With DFT-PBE, we obtain for rhombohedral ScAl3O6 (scandium aluminum oxide) (space group R3) (remark: doubtful: it includes the strain energy of another functional's geometry) a ΔHf of -3.05 eV/atom.
Experiment gives HfC (Fm-3m) a bulk modulus of 241 GPa (298 K). With PET-OMAD-S (machine-learned potential), we obtain for rock-salt HfC (space group Fm-3m) a compression modulus of 227 GPa.
Calculations on the (11-20) surface of CdHgSeTe (space group R3m) (8.9 Å film) with rev-vdW-DF2 yield an ionisation energy of 5.31 eV.
Calculations on a neutral Mg vacancy in Mg2InGa3O8 (space group R-3m) (28-atom cell) with DFT-r2SCAN yield a net spin magnetisation per cell of 2 Bohr magnetons and a largest atomic spin magnetic moment of 0.441 Bohr magnetons.